{"compound": "amorphous HfO2 surface with OH at an areal density of 6.7 nm⁻²", "system": "Cl atom (bonded to Al; accepting an H bond from O) of intact adsorbed AlMeCl2, areal coverage of 0.84 per square nanometer", "method": "PBEsol ΔSCF on r2SCAN+rVV10 geometries", "remark": "its lab check passed, but had no case like this; one small patch, and a learned potential made the glass; partly dissociated, with a bond stretched by over 18%", "Cl 2p3/2 binding energy (referenced to the vacuum level of the adsorbate-free surface, calibrated to one measured line) [eV]": 203.06}
{"compound": "clean In0.5Ga0.5As(110)", "system": "Cl atom (bonded to Ga of the surface) of reacted SiCl4 (split into Cl3Si (on As) and Cl (on Ga)), areal coverage of 0.69 per square nanometer", "method": "r2SCAN ΔSCF on r2SCAN+rVV10 geometries", "remark": "its lab check passed, but had no case like this; the alloy is an ordered stand-in; other products may be lower", "Cl 2p3/2 binding energy (referenced to the vacuum level of the adsorbate-free surface, calibrated to one measured line) [eV]": 202.77}
{"compound": "Si(100)-(2×1), with one OH and one H on each dimer, and every OH on the same side of the row", "system": "Cl atom (in Cl2P; bonded to P; one of 2 alike) of reacted PCl3 (split into Cl2P (on Si) and Cl (on Si)), coverage 0.85 per nm²", "method": "PBEsol ΔSCF on r2SCAN+rVV10 geometries", "remark": "its lab check passed, but had no case like this; the surface is metastable, as it has a lower form; other products may be lower", "Cl 2p3/2 binding energy (referenced to the vacuum level of the adsorbate-free surface, calibrated to one measured line) [eV]": 204.04}
{"compound": "(111) surface of iridium with 25% of its fcc hollows occupied by oxygen in a 2×2 superstructure", "system": "Cl atom (bonded to 3 Ir of the surface) of reacted SOCl2 (split into ClOS (on Ir and O) and Cl (on Ir)), areal coverage of 0.98 per square nanometer", "method": "r2SCAN ΔSCF on r2SCAN+rVV10 geometries", "remark": "other products may be lower", "Cl 2p3/2 BE (vs. E_F, one-point calibration to experiment) [eV]": 198.38}
{"compound": "(10-10)-oriented AlN whose outermost Al atoms each carry one NH2 and whose outermost N atoms each carry one H", "system": "Cl atom (bonded to Si; accepting an H bond from N; one of 2 alike) of intact adsorbed SiH2Cl2, areal coverage of 1.08 per square nanometer", "method": "HSE06 ΔSCF on r2SCAN+rVV10 geometries", "remark": "its lab check passed, but had no case like this; partly dissociated, with a bond stretched by over 18%", "Cl 2p3/2 binding energy (referenced to the vacuum level of the adsorbate-free surface, calibrated to one measured line) [eV]": 201.63}
{"compound": "pristine anatase TiO2(101)", "system": "Cl atom (bonded to Ta, and to Ti of the surface; one of 2 alike) of intact adsorbed TaCl5, areal coverage of 0.86 per square nanometer", "method": "HSE06 ΔSCF on r2SCAN+rVV10 geometries", "remark": "its lab check passed, but had no case like this", "Cl 2p3/2 binding energy (referenced to the vacuum level of the adsorbate-free surface, calibrated to one measured line) [eV]": 204.06}
{"compound": "Si0.5Ge0.5(100)-p(2×2) (clean, asymmetric-dimer model)", "system": "Cl atom (bonded to Si of the surface) of reacted SiH2Cl2 (split into ClH2Si (on Ge) and Cl (on Si)), areal coverage of 0.82 per square nanometer", "method": "r2SCAN ΔSCF on r2SCAN+rVV10 geometries", "remark": "its lab check passed, but had no case like this; one random arrangement of the alloy; other products may be lower", "Cl 2p3/2 binding energy (referenced to the vacuum level of the adsorbate-free surface, calibrated to one measured line) [eV]": 203.94}
{"compound": "(110)-oriented GaAs whose outermost Ga atoms each carry one OH and whose outermost As atoms each carry one H", "system": "Cl atom (in Cl3Ti; bonded to Ti; accepting an H bond from O; one of 3 alike) of the adsorbed product of the step O-H* + TiCl4 → O-TiCl3* + HCl, areal coverage of 0.74 per square nanometer", "method": "r2SCAN ΔSCF on r2SCAN+rVV10 geometries", "remark": "its lab check passed, but had no case like this; the surface is metastable, as it has a lower form; the product may have lower forms", "Cl 2p3/2 binding energy (referenced to the vacuum level of the adsorbate-free surface, calibrated to one measured line) [eV]": 204.22}